First-principles data

We ran r2SCAN on CaRuRhP<sub>2</sub> (space group I-4m2) and found that its formation energy is -1.05 eV per atom.
We ran PET-OMat-S (machine-learned potential) on MgSnO<sub>3</sub> (space group P2<sub>1</sub>/m) (-2.4% uniaxial deformation along [010]) and found that its volume is 13.4 Å³ per atom.